Simulation summary

ordered In₀.₅Ga₁.₅O₃ in C2/c by PET-MAD, harmonic, on a structure that the potential relaxed and DFT didn't -> minimum optical mode frequency at Γ from a machine-learning force field (MLFF, imaginary modes negative) 84 1/cm, highest Γ-point phonon frequency without LO-TO splitting (machine-learning potential) 742 1/cm, phonon ω_min over cell-doubling q (ML potential, < 0 if imaginary) 60 1/cm, MLIP minimum phonon frequency ω_min (negative if imaginary, otherwise 0) 0 1/cm, MLIP maximum phonon frequency 768 1/cm, average phonon frequency from a machine-learning interatomic potential 374 1/cm
In₂MoO₅ in Pnma by PET-OMat, harmonic, on a structure that the potential relaxed and DFT didn't -> minimum optical mode frequency at Γ from a machine-learning force field (MLFF, imaginary modes negative) 46 1/cm, highest Γ-point phonon frequency without LO-TO splitting (machine-learning potential) 764 1/cm, phonon ω_min over cell-doubling q (ML potential, < 0 if imaginary) 28 1/cm, MLIP minimum phonon frequency ω_min (negative if imaginary, otherwise 0) 0 1/cm, MLIP maximum phonon frequency 883 1/cm, average phonon frequency from a machine-learning interatomic potential 310 1/cm
BaV₂Sb₂ in P1̄ by PET-OMat, harmonic, on a structure that the potential relaxed and DFT didn't -> minimum optical mode frequency at Γ from a machine-learning force field (MLFF, imaginary modes negative) 6 1/cm, highest Γ-point phonon frequency without LO-TO splitting (machine-learning potential) 299 1/cm, phonon ω_min over cell-doubling q (ML potential, < 0 if imaginary) 3 1/cm, MLIP minimum phonon frequency ω_min (negative if imaginary, otherwise 0) 0 1/cm, MLIP maximum phonon frequency 303 1/cm, average phonon frequency from a machine-learning interatomic potential 142 1/cm
Sr₂TaP₂ in Pmmn by PET-MAD, harmonic, on a structure that the potential relaxed and DFT didn't -> minimum optical mode frequency at Γ from a machine-learning force field (MLFF, imaginary modes negative) 38 1/cm, highest Γ-point phonon frequency without LO-TO splitting (machine-learning potential) 310 1/cm, phonon ω_min over cell-doubling q (ML potential, < 0 if imaginary) 19 1/cm, MLIP minimum phonon frequency ω_min (negative if imaginary, otherwise 0) 0 1/cm, MLIP maximum phonon frequency 312 1/cm, average phonon frequency from a machine-learning interatomic potential 165 1/cm
MnInSi in P21 by PET-OMat, harmonic, on a structure that the potential relaxed and DFT didn't -> minimum optical mode frequency at Γ from a machine-learning force field (MLFF, imaginary modes negative) 2 1/cm, highest Γ-point phonon frequency without LO-TO splitting (machine-learning potential) 460 1/cm, phonon ω_min over cell-doubling q (ML potential, < 0 if imaginary) -21 1/cm, MLIP minimum phonon frequency ω_min (negative if imaginary, otherwise 0) -21 1/cm, MLIP maximum phonon frequency 461 1/cm
Ca3RuCu2 in Cmcm by PET-MAD, harmonic, on a structure that the potential relaxed and DFT didn't -> minimum optical mode frequency at Γ from a machine-learning force field (MLFF, imaginary modes negative) 64 1/cm, highest Γ-point phonon frequency without LO-TO splitting (machine-learning potential) 285 1/cm, phonon ω_min over cell-doubling q (ML potential, < 0 if imaginary) 37 1/cm, MLIP minimum phonon frequency ω_min (negative if imaginary, otherwise 0) 0 1/cm, MLIP maximum phonon frequency 286 1/cm, average phonon frequency from a machine-learning interatomic potential 143 1/cm
Bi₂Sn₂O₅ in P2₁/c by PET-MAD, harmonic, on a structure that the potential relaxed and DFT didn't -> minimum optical mode frequency at Γ from a machine-learning force field (MLFF, imaginary modes negative) -34 1/cm, highest Γ-point phonon frequency without LO-TO splitting (machine-learning potential) 753 1/cm, phonon ω_min over cell-doubling q (ML potential, < 0 if imaginary) -34 1/cm, MLIP minimum phonon frequency ω_min (negative if imaginary, otherwise 0) -34 1/cm, MLIP maximum phonon frequency 764 1/cm
ZnSnSiO₅ in P1̄ by PET-MAD, harmonic, on a structure that the potential relaxed and DFT didn't -> minimum optical mode frequency at Γ from a machine-learning force field (MLFF, imaginary modes negative) 91 1/cm, highest Γ-point phonon frequency without LO-TO splitting (machine-learning potential) 1014 1/cm, phonon ω_min over cell-doubling q (ML potential, < 0 if imaginary) 61 1/cm, MLIP minimum phonon frequency ω_min (negative if imaginary, otherwise 0) 0 1/cm, MLIP maximum phonon frequency 1070 1/cm, average phonon frequency from a machine-learning interatomic potential 428 1/cm
Zn₂V₂O₇ in P1̄ by a learned potential, harmonic, on a structure that the potential relaxed and DFT didn't -> minimum optical mode frequency at Γ from a machine-learning force field (MLFF, imaginary modes negative) 85 1/cm, highest Γ-point phonon frequency without LO-TO splitting (machine-learning potential) 981 1/cm, phonon ω_min over cell-doubling q (ML potential, < 0 if imaginary) 58 1/cm, MLIP minimum phonon frequency ω_min (negative if imaginary, otherwise 0) 0 1/cm, MLIP maximum phonon frequency 1021 1/cm, average phonon frequency from a machine-learning interatomic potential 384 1/cm
VWSn2 in Pmma by PET-OMat, harmonic, on a structure that the potential relaxed and DFT didn't -> minimum optical mode frequency at Γ from a machine-learning force field (MLFF, imaginary modes negative) -11 1/cm, highest Γ-point phonon frequency without LO-TO splitting (machine-learning potential) 293 1/cm, phonon ω_min over cell-doubling q (ML potential, < 0 if imaginary) -11 1/cm, MLIP minimum phonon frequency ω_min (negative if imaginary, otherwise 0) -11 1/cm, MLIP maximum phonon frequency 293 1/cm
Ba3Ni3As4 in C2/m by PET-MAD, harmonic, on a structure that the potential relaxed and DFT didn't -> minimum optical mode frequency at Γ from a machine-learning force field (MLFF, imaginary modes negative) 41 1/cm, highest Γ-point phonon frequency without LO-TO splitting (machine-learning potential) 264 1/cm, phonon ω_min over cell-doubling q (ML potential, < 0 if imaginary) 12 1/cm, MLIP minimum phonon frequency ω_min (negative if imaginary, otherwise 0) 0 1/cm, MLIP maximum phonon frequency 266 1/cm, average phonon frequency from a machine-learning interatomic potential 129 1/cm
BaMn3Se4 in P3121 by PET-OMat, harmonic, on a structure that the potential relaxed and DFT didn't -> minimum optical mode frequency at Γ from a machine-learning force field (MLFF, imaginary modes negative) 25 1/cm, highest Γ-point phonon frequency without LO-TO splitting (machine-learning potential) 237 1/cm, phonon ω_min over cell-doubling q (ML potential, < 0 if imaginary) 15 1/cm, MLIP minimum phonon frequency ω_min (negative if imaginary, otherwise 0) 0 1/cm, MLIP maximum phonon frequency 239 1/cm, average phonon frequency from a machine-learning interatomic potential 125 1/cm
Sr3IrO5 in C2/c by PET-OMat, harmonic, on a structure that the potential relaxed and DFT didn't -> minimum optical mode frequency at Γ from a machine-learning force field (MLFF, imaginary modes negative) 56 1/cm, highest Γ-point phonon frequency without LO-TO splitting (machine-learning potential) 613 1/cm, phonon ω_min over cell-doubling q (ML potential, < 0 if imaginary) 30 1/cm, MLIP minimum phonon frequency ω_min (negative if imaginary, otherwise 0) 0 1/cm, MLIP maximum phonon frequency 613 1/cm, average phonon frequency from a machine-learning interatomic potential 259 1/cm
CoGa₂Se₃ in Pm by PET-OMat, harmonic, on a structure that the potential relaxed and DFT didn't -> minimum optical mode frequency at Γ from a machine-learning force field (MLFF, imaginary modes negative) 6 1/cm, highest Γ-point phonon frequency without LO-TO splitting (machine-learning potential) 296 1/cm, phonon ω_min over cell-doubling q (ML potential, < 0 if imaginary) -6 1/cm, MLIP maximum phonon frequency 298 1/cm
Ta₃Bi₅ in Pmma by PET-MAD, harmonic, on a structure that the potential relaxed and DFT didn't -> minimum optical mode frequency at Γ from a machine-learning force field (MLFF, imaginary modes negative) 2 1/cm, highest Γ-point phonon frequency without LO-TO splitting (machine-learning potential) 163 1/cm, phonon ω_min over cell-doubling q (ML potential, < 0 if imaginary) 1 1/cm, MLIP minimum phonon frequency ω_min (negative if imaginary, otherwise 0) 0 1/cm, MLIP maximum phonon frequency 163 1/cm, average phonon frequency from a machine-learning interatomic potential 85 1/cm
Au₂RuTe₃ in Cm by PET-MAD, harmonic, on a structure that the potential relaxed and DFT didn't -> minimum optical mode frequency at Γ from a machine-learning force field (MLFF, imaginary modes negative) -1 1/cm, highest Γ-point phonon frequency without LO-TO splitting (machine-learning potential) 226 1/cm, phonon ω_min over cell-doubling q (ML potential, < 0 if imaginary) -3 1/cm, MLIP maximum phonon frequency 226 1/cm